The (001) face of tetragonal zinc sulfide (ZnS) (#136) (7.6 Å film) was studied in HSE06@PBE, where its E_vac − E_CBM equals 3.22 eV. Measurements on ZnS (zincblende, F-43m) find an electron affinity of 3.9 eV. the monoclinic CsBSe3 (001) surface (#14) (5.9 Å film) was studied in PET-OMAD-S (machine-learned potential), where its γ_surf equals 0.23 J m-2. Within DFT-r2SCAN, monoclinic MnNbSi2 (#4) is found to have a magnetic moment per atom of 0.54 μB/atom. the trigonal Fe3Co3NiPd2 (10-10) surface (#157) (11.5 Å film) was studied in DFT-PBEsol, where its spin polarization near EF equals -68.76 %. Within vdW-DF2, the hexagonal lanthanum oxide (0001) surface (12.1 Å film) is found to have a γ_surf of 0.85 J m-2. The (010) surface of YScIn2N4 (Cm) (6.6 Å film) was studied in DFT-r2SCAN (remark: doubtful: it includes the strain energy of another functional's geometry), where its γ_surf equals 2.08 J m-2. Within PET-MAD-S 1.6 (machine-learned potential), triclinic Cd8Zn4Se5S3Te4 (#1) is found to have an arithmetic mean of the Voigt and Reuss shear moduli of 17.28 GPa, a Young's modulus (Voigt–Reuss–Hill average) of 46.42 GPa, a highest Gamma-point phonon wavenumber of the calculated cell of 289.4 cm⁻¹ and an alloy formation enthalpy from the Cm parent compounds Cd2ZnSe2Te and Cd2ZnS2Te of -2.184 meV per atom. tetragonal Ba3Sr3GaBiO2 (#115) was studied in DFT-r2SCAN, where its crystal density equals 5.538 g/cm³, its mean nearest-neighbor separation equals 2.820 Å, its a equals 5.283 Å, its lattice parameter c equals 10.59 Å, its average distance from Ba to its 2 nearest neighbors equals 2.718 Å and its average distance from Sr to its 2 nearest neighbors equals 2.592 Å.